Simulation summary

## amorphous Si3N4 with 4.3 NH2 and 4.3 NH per nm², bis(ethylcyclopentadienyl)ruthenium adsorbed on a full inhibitor layer of pinacolborane (bound by HBpin + H* → BC6H12O2* + H2; 1.7 per nm²), less one molecule per cell,, 1.16 nm² cell
rev-vdW-DF2//r²SCAN+rVV10 results
remark: not checked against measurements; one patch of a glass that a learned potential made; the slab has a lower form
ΔE_ads for the molecularly adsorbed state (negative = stable): -1.05 eV

## hydroxylated m-HfO2(-111) (2.3 terminal OH/nm², 2.3 bridging OH/nm²), reaction O-H* + MoO2Cl2 → O-MoO2Cl* + HCl at a full inhibitor layer of butanethiol (bound by BuSH + OH* → C4H9S* + H2O; 3.8 per nm²), 1.31 nm² cell, gas at 10 Pa
transition-state theory on optB88-vdW//r²SCAN+rVV10 results
remark: not checked against measurements; from a constrained structure, not a true saddle; the inhibitors move aside, over an unknown barrier; the products lie above the transition state; the separated products may be too high; with estimated vibrations
log10 of the site-normalised net rate (s⁻¹) at 250 °C, parallel reactions not considered: -6.8
log10 of the site-normalised net rate (s⁻¹) at 400 °C, parallel reactions not considered: -4.9
log10 of the site-normalised net rate (s⁻¹) at 550 °C, parallel reactions not considered: -3.7

## TiN(111) surface with a full O monolayer at bulk-continuation N sites, one in three O present as O-H, reaction O-[C6H11]* + Ru(EtCp)2 → O-Ru(EtCp)* + [C6H11]EtCp (Ru(EtCp)2 = bis(ethylcyclopentadienyl)ruthenium) at a full inhibitor layer of 3-hexyne (bound by hexyne + H* → C6H11*; 3.1 per nm²), 1.62 nm² cell
rev-vdW-DF2//r²SCAN+rVV10 results
remark: not checked against measurements; from a constrained structure, not a true saddle; other bonds change too
transition-state level, with the zero of energy at the separated reactants: 6.52 eV
reaction barrier from the adsorbed state: 7.10 eV

## H-terminated Ge(100)-(2×1), one H per surface dimer atom, reaction Ru(tmm)(CO)3 → Ru(tmm)(CO)2* + CO (Ru(tmm)(CO)3 = tricarbonyl(trimethylenemethane)ruthenium), 1.28 nm² cell, gas at 10 Pa
transition-state theory on rev-vdW-DF2//r²SCAN+rVV10 results
remark: this method missed its lab check on sticking probabilities; with estimated vibrations
common logarithm of the forward reaction rate coefficient (per second, from the adsorbed state) at 250 °C: -1.0

## CoSi2(111) terminating in a Si-Co-Si sandwich layer, without adsorbates, reaction MoCl5 → MoCl4* + Cl* at a full inhibitor layer of (dimethylamino)trimethylsilane (bound by SiMe3(NMe2) → SiC5H14N* + H*; 2.7 per nm²), less one molecule per cell,, 1.10 nm² cell, gas at 10 Pa
transition-state theory on rev-vdW-DF2//r²SCAN+rVV10 results
remark: not checked against measurements; from a constrained structure, not a true saddle; with estimated vibrations
log10 of the reverse rate constant in s⁻¹ at 400 °C: 11.3

## bare molybdenum(110), reaction HfCp2Me2 → Hf(C5H5)2Me* + Me* (HfCp2Me2 = bis(cyclopentadienyl)dimethylhafnium), 1.12 nm² cell, gas at 10 Pa
transition-state theory on optB88-vdW//r²SCAN+rVV10 results
remark: r2SCAN+rVV10 missed its lab check on sticking probabilities; a higher saddle may lie on the way; a lower path may exist; other bonds change too; the adsorbed molecule has a nearly broken bond; the product can fall back, so it assumes a further step that takes 1 s
log10 of the site-normalised net rate (s⁻¹) at 150 °C, parallel reactions not considered: 2.0
log10 of the site-normalised net rate (s⁻¹) at 250 °C, parallel reactions not considered: 1.5
log10 of the site-normalised net rate (s⁻¹) at 350 °C, parallel reactions not considered: -0.3
log10 of the site-normalised net rate (s⁻¹) at 450 °C, parallel reactions not considered: -2.4

## methylated amorphous SiO2 (a model of SiOCH), with 2.8 Si-CH3 and 1.4 OH per nm², carrying the product of O-H* + CoCp2 → O-Co(C5H5)* + CpH, H2 adsorbed, 1.45 nm² cell
ωB97M-V//r²SCAN+rVV10 results
remark: not checked against measurements; one patch of a glass that a learned potential made; the precursor's own reaction is doubtful; the slab may have a lower form
ΔE_ads for the molecularly adsorbed state (negative = stable): 0.21 eV

## uncovered cubic TaN(100) in a distorted form, reaction MoO2Br2 → MoO2Br* + Br*, 1.54 nm² cell
rev-vdW-DF2//r²SCAN+rVV10 results
remark: r2SCAN+rVV10 missed its lab check on barriers; a structure isn't fully relaxed; its electronic state is in doubt; other bonds change too; the ideal slab's distortion is peculiar to this cell
reaction barrier from the adsorbed state: 0.48 eV
transition-state level, with the zero of energy at the separated reactants: -5.32 eV

## amorphous Si2N2O slab bearing NH2 (1.7 nm⁻²), OH (3.4 nm⁻²) and NH (3.4 nm⁻²), reaction O-H* + Mo(PhEt)2 → O-Mo(PhEt)(PhEt·H)* (Mo(PhEt)2 = bis(ethylbenzene)molybdenum), 1.18 nm² cell
optB88-vdW//r²SCAN+rVV10 results
remark: not checked against measurements; its edge-sharing tetrahedra may be unusually reactive; one patch of a glass that a learned potential made; the slab has a lower form
ΔEr for forming the adsorbed products from the non-interacting reactants: -0.51 eV

## bare copper(111), reaction Ir(MeCp)(chd) → C12H14Ir* + H* (by C-H scission; Ir(MeCp)(chd) = (1,3-cyclohexadiene)(methylcyclopentadienyl)iridium) at a full inhibitor layer of aniline (bound by aniline → C6H6N* + ½ H2; 5.4 per nm²), 1.48 nm² cell
optB88-vdW//r²SCAN+rVV10 results
remark: not checked against measurements; a surface atom is drawn up, over an unknown barrier; from a constrained structure, not a true saddle
transition-state level, with the zero of energy at the separated reactants: 2.20 eV
reaction barrier from the adsorbed state: 2.85 eV
transition-state energy difference between the inhibited and uninhibited surfaces (inhibited − uninhibited, each at its best site): 1.82 eV

## bare tantalum(110), reaction Ru(EtCp)2 → C14H17Ru* + H* (by C-H scission; Ru(EtCp)2 = bis(ethylcyclopentadienyl)ruthenium), 1.23 nm² cell
RPBE//r²SCAN+rVV10 results
remark: r2SCAN+rVV10 missed its lab check on barriers; the adsorbed molecule has a nearly broken bond
reaction barrier from the adsorbed state: 0.93 eV

## Si(100)-2×1 fully covered by H–Si–Si–NH2 dimers with the same orientation along the row, reaction [C4H9S]* + MoCl5 → Cl* + [C4H9S]MoCl4 at a full inhibitor layer of butanethiol (bound by BuSH + NH2* → C4H9S* + NH3; 3.4 per nm²), less one molecule per cell,, 1.18 nm² cell, gas at 10 Pa
transition-state theory on rev-vdW-DF2//r²SCAN+rVV10 results
remark: not checked against measurements; an unconfirmed saddle; with estimated vibrations
log10 of the site-normalised net rate (s⁻¹) at 250 °C, parallel reactions not considered: -0.3
log10 of the site-normalised net rate (s⁻¹) at 400 °C, parallel reactions not considered: -0.4
log10 of the site-normalised net rate (s⁻¹) at 550 °C, parallel reactions not considered: -0.4

## bare ruthenium(0001), reaction [C4H10O3Si]H* + Hf(NMe2)4 → [C4H10O3Si]Hf(NMe2)3* + HNMe2 (Hf(NMe2)4 = tetrakis(dimethylamido)hafnium) at a full inhibitor layer of butyltrihydroxysilane (bound by Si(nBu)(OH)3 → SiC4H11O3* + ½ H2; 5.1 per nm²), less one molecule per cell,, 1.57 nm² cell, gas at 10 Pa
transition-state theory on rev-vdW-DF2//r²SCAN+rVV10 results
remark: not checked against measurements; the reference layer relaxed to a lower form; with estimated vibrations
kB T² d ln k/dT for the reaction from the adsorbed state at 250 °C: 0.87 eV
common logarithm of the forward reaction rate coefficient (per second, from the adsorbed state) at 250 °C: 0.3
log10 of the reactive uptake coefficient at 250 °C: -14.8

## bare W(110), triethylaluminium adsorbed on a full inhibitor layer of aniline (bound by aniline → C6H6N* + ½ H2; 2.7 per nm²), less one molecule per cell,, 1.48 nm² cell, gas at 10 Pa
transition-state theory on r²SCAN+rVV10 results
remark: not checked against measurements; with estimated vibrations
log10(θ) at adsorption-desorption equilibrium for the intact molecule, 250 °C, reactions ignored: 0.0

## non-crystalline Ta2O5 with 4.7 OH groups per square nanometre and Mo(=NtBu)2(NMe2) grafted onto O by dimethylamine elimination between Mo(=NtBu)2(NMe2)2 and a surface O-H group, reaction Mo(NtBu)2(NMe2)* + H2 → MoH(NtBu)(NHtBu)(NMe2)*, 1.27 nm² cell, gas at 10 Pa
transition-state theory on rev-vdW-DF2//r²SCAN+rVV10 results
remark: not checked against measurements; one patch of a glass that a learned potential made; the product can fall back, so it assumes a further step that takes 1 s; the reference surface relaxed to a lower form; the slab has a lower form; with estimated vibrations
log10 of the site-normalised net rate (s⁻¹) at 150 °C, parallel reactions not considered: -14.9
log10 of the site-normalised net rate (s⁻¹) at 250 °C, parallel reactions not considered: -12.4
log10 of the site-normalised net rate (s⁻¹) at 350 °C, parallel reactions not considered: -12.2
log10 of the site-normalised net rate (s⁻¹) at 450 °C, parallel reactions not considered: -12.2

## OH-terminated a-MoO3 (4.1 OH/nm²) as a model for molybdenum native oxide, HfCl4 adsorbed on a full inhibitor layer of pyridine (bound by pyridine → C5H4N* + H*; 2.0 per nm²), 1.46 nm² cell
transition-state theory on HSE06-D3(BJ)//r²SCAN+rVV10 results
remark: not checked against measurements; its electronic state is in doubt; one patch of a glass that a learned potential made; with estimated vibrations
Arrhenius activation energy for molecular desorption (250 °C): 2.21 eV
log10 k_des (k_des in s⁻¹) for desorption of the intact molecule at 150 °C: -8.5
log10 k_des (k_des in s⁻¹) for desorption of the intact molecule at 250 °C: -3.5
log10 k_des (k_des in s⁻¹) for desorption of the intact molecule at 350 °C: -0.1